Computed values

Compound & Space group & System & Theory & Remark & Result \\
\hline
Zn2SnSiN4 & Pmn21 & Al on Sn's site, in equilibrium with the phases into which the crystal would decompose & r2SCAN with HSE06 band edges & further charges may be stable & midgap formation energy 0.85 eV \\
Sr2YSbO6 & P21/c & Sb vacancy & r2SCAN with HSE06 band edges & further charges may be stable & charge-state transition level (-/4-) referenced to the VBM 2.49 eV; charge-state transition level (-/4-) under the CBM 3.28 eV; charge-state transition level (4-/5-) referenced to the VBM 2.76 eV; charge-state transition level (4-/5-) under the CBM 3.01 eV \\
lithiowodginite (Ta$_{3}$LiO$_{8}$) & - & C atom occupying an O lattice site (C$_\text{O}$), Wyckoff position 8f (0.12, 0.2, 0.6), at the chemical potential limit most favorable to the defect & r2SCAN with HSE06 band edges & further charges may be stable & defect formation energy at the valence band maximum (q = -2) 10.86 eV \\
Ca2SiSe4 & Pnma & (110) surface, ending in Se over Se, from the bulk band edges & HSE06 hybrid DFT & - & ionization energy 6.9 eV \\